Computed values

formula, system, theory, remark, result
hydrolysis of Si(OH)3–OSiH3 (a cluster mimicking SiO2) at the Si–O bond promoted by H3PO4(aq), "with 3 extra explicit water molecules and 1 M etchant, via an associative route", DLPNO-CCSD(T)/CBS//B3LYP-D4 plus ωB97M-V/SMD solvation, this method missed its lab check, "Gibbs energy of the third intermediate relative to the separated reactants (adduct, 25 °C) 77.7 kJ/mol"
"cleavage of the Ti–N bond in TiF3-NHTi(OH)3 by HO2⁻ in aqueous solution, the O-O bond of the attacking HO2⁻ staying whole, TiF3-NHTi(OH)3 modelling oxidized Ti nitride surfaces", "plus 3 explicit H2O, etchant conc. 1 M, route beginning with attachment of the incoming group to the metal", LC-ωPBE-D3(BJ)/SMD//B3LYP-D4, "this method missed its lab check; includes the metal's uptake of water; the metal may hold too few waters; forms with a further bridge, which can be much lower, were left out", "Gibbs energy of the third intermediate relative to the separated reactants (with the bond whole and a new group other than water on the metal, 25 °C) -162.5 kJ/mol; Gibbs energy of the fourth transition state relative to the separated reactants (Ti-N breaks, 25 °C) -133.6 kJ/mol; Gibbs energy of the product complex relative to the separated reactants (25 °C) -216.9 kJ/mol"
the aqueous cleavage of the Si-O bond of SiF3-OZr(OH)3 (a cluster model of a silicate of Zr) by HF, "3 further explicit waters, etchant at 1 mol/L, associative path", LC-ωPBE-D3(BJ)/SMD//B3LYP-D4, "this method missed its lab check; includes the metal's uptake of water; the metal may hold too few waters; forms with a further bridge, which can be much lower, were left out", "Gibbs energy of the third intermediate relative to the separated reactants (adduct, 25 °C) -52.6 kJ/mol; Gibbs energy of the fourth intermediate relative to the separated reactants (adduct, 25 °C) -50.3 kJ/mol; Gibbs energy of the fifth transition state relative to the separated reactants (Si-O breaks, 25 °C) -23.3 kJ/mol; Gibbs energy of the product complex relative to the separated reactants (25 °C) -45.8 kJ/mol"
Si-O bond-breaking step in the wet etch of SiF3-OTi(OH)3 (cluster model of Ti silicate) by aqueous F⁻, "with 3 extra explicit water molecules and 1 M etchant, via an associative route", LC-ωPBE-D3(BJ)/SMD//B3LYP-D4, "this method missed its lab check; includes the metal's uptake of water; the metal may hold too few waters; forms with a further bridge, which can be much lower, were left out", "Gibbs energy of the third intermediate relative to the separated reactants (adduct, 25 °C) -9.4 kJ/mol; Gibbs energy of the fourth transition state relative to the separated reactants (Si-O breaks, 25 °C) 32.7 kJ/mol; Gibbs energy of the product complex relative to the separated reactants (25 °C) 4.7 kJ/mol"
"hydrolysis of the Si-N bond of SiF2-NH in ring SiF2NH(SiH2NH)3, a cluster model of silicon nitride, in water", "associative pathway in pure water, 3 extra explicit H2O", ωB97M-V/SMD//B3LYP-D4, this method missed its lab check, "Gibbs energy of the third intermediate relative to the separated reactants (adduct, 25 °C) 3.2 kJ/mol; Gibbs energy of the fourth transition state relative to the separated reactants (Si-N breaks, 25 °C) 16.7 kJ/mol; Gibbs energy of the product complex relative to the separated reactants (25 °C) -22.4 kJ/mol"
Si-O bond-breaking step in the wet etch of SiF3-OGa(OH)2(H2O) (cluster model of Ga silicate) by aqueous F⁻, "with 3 extra explicit water molecules and 1 M etchant, via an associative route", PBE0-D3(BJ)/SMD//B3LYP-D4, "this method missed its lab check; includes the metal's uptake of water; the metal may hold too few waters; forms with a further bridge, which can be much lower, were left out", "Gibbs energy of the third intermediate relative to the separated reactants (adduct, 25 °C) -28.9 kJ/mol; Gibbs energy of the fourth transition state relative to the separated reactants (H transfer, 25 °C) -22.2 kJ/mol; Gibbs energy of the fourth intermediate relative to the separated reactants (adduct, 25 °C) -24.3 kJ/mol; Gibbs energy of the fifth transition state relative to the separated reactants (Si-O breaks, 25 °C) -3.0 kJ/mol; Gibbs energy of the product complex relative to the separated reactants (25 °C) -20.5 kJ/mol"
the aqueous cleavage of the Si-N bond of Si(NH2)(OH)2-NH2 (a cluster model of silicon nitride) by HF with H3PO4, "3 further explicit waters, etchant at 1 mol/L, its parts already together, associative path", r2SCAN-D4/SMD//B3LYP-D4, this method missed its lab check, "Gibbs energy of the third intermediate relative to the separated reactants (adduct, 25 °C) -94.8 kJ/mol; Gibbs energy of the fourth transition state relative to the separated reactants (Si-N breaks, 25 °C) -49.4 kJ/mol; Gibbs energy of the product complex relative to the separated reactants (25 °C) -123.3 kJ/mol"
aqueous Si–N bond breaking in Si(NH2)2F–N(SiH3)2 (model cluster for silicon nitride) by the HO2⁻ ion without breaking its O–O bond, "with 3 extra explicit water molecules and 1 M etchant, via an associative route", PBE0-D3(BJ)/SMD//B3LYP-D4, this method missed its lab check, "Gibbs energy of the third intermediate relative to the separated reactants (adduct, 25 °C) -29.9 kJ/mol; Gibbs energy of the fourth transition state relative to the separated reactants (H transfer, 25 °C) -10.8 kJ/mol; Gibbs energy of the fourth intermediate relative to the separated reactants (adduct, 25 °C) -7.1 kJ/mol; Gibbs energy of the fifth transition state relative to the separated reactants (Si-N breaks and H transfer, 25 °C) 43.9 kJ/mol; Gibbs energy of the product complex relative to the separated reactants (25 °C) -25.8 kJ/mol"
"aqueous reaction Si(OH)2F-NHSiH3 + HF + H3PO4 (Si–N cleavage, silicon nitride cluster model)", "explicit solvation by 3 extra waters, 1 molar etchant in preassociated form, associative channel", r2SCAN-D4/SMD//B3LYP-D4, this method missed its lab check, "Gibbs energy of the third intermediate relative to the separated reactants (adduct, 25 °C) -21.2 kJ/mol; Gibbs energy of the fourth transition state relative to the separated reactants (Si-N breaks, 25 °C) -10.5 kJ/mol; Gibbs energy of the product complex relative to the separated reactants (25 °C) -55.9 kJ/mol"
aqueous cleavage of the Si-O bond of SiF3-OAl(OH)3⁻ (a cluster model of a silicate of Al) by HF with H3O⁺, "explicit solvation by 3 extra waters, 1 molar etchant in preassociated form, associative channel", ωB97M-V/SMD//B3LYP-D4, "this method missed its lab check; includes the metal's uptake of water; the metal may hold too few waters; forms with a further bridge, which can be much lower, were left out", "Gibbs energy of the third intermediate relative to the separated reactants (adduct, 25 °C) -50.6 kJ/mol; Gibbs energy of the fourth intermediate relative to the separated reactants (adduct, 25 °C) -70.0 kJ/mol; Gibbs energy of the fifth transition state relative to the separated reactants (Si-O breaks, 25 °C) -28.4 kJ/mol; Gibbs energy of the product complex relative to the separated reactants (25 °C) -31.9 kJ/mol"
"aqueous MoO2(OH)-OMoO2OH + H2O2 reaction (Mo–O cleaved, etchant O–O bond preserved, MoO3 cluster model)", "plus 3 explicit H2O, etchant conc. 1 M, route beginning with attachment of the incoming group to the metal", ωB97M-V/C-PCM//B3LYP-D4, "this method missed its lab check; includes the metal's uptake of water; the metal may hold too few waters; forms with a further bridge, which can be much lower, were left out", "Gibbs energy of the third intermediate relative to the separated reactants (with the bond whole and a new group other than water on the metal, 25 °C) -16.9 kJ/mol; Gibbs energy of the fourth transition state relative to the separated reactants (Mo-O breaks, 25 °C) 28.5 kJ/mol; Gibbs energy of the product complex relative to the separated reactants (25 °C) -13.8 kJ/mol"